Calculated properties

With transition-state theory on r2SCAN+rVV10, we obtain for tricarbonyl(trimethylenemethane)ruthenium adsorbed on a full inhibitor layer of phenol (bound by phenol → C6H5O* + ½ H2; 2.5 per nm²), less one molecule per cell, on bare Ru(0001) (1.57 nm² cell) (remark: not checked against measurements; with estimated vibrations) an Arrhenius E_des for intact molecular desorption at 250 °C of 4.02 eV, a lg(A/s⁻¹) for desorption of the undissociated molecule, T = 250 °C of 18.2, a log10(k_des/s⁻¹) for molecular desorption at 150 °C of -29.8, a log10(k_des/s⁻¹) for molecular desorption at 250 °C of -20.6 and a log10(k_des/s⁻¹) for molecular desorption at 350 °C of -14.4.